DFT results

[r2SCAN+rVV10] Zn-Nb codoped zincblende GaN with 25% and 12.5% of the cations replaced, respectively, zero stress, one Ga₃₀Zn₁₂Nb₆N₄₈ special quasirandom structure (SQS): N effective coordination number = 3.9, mean bond length around N = 1.964 Å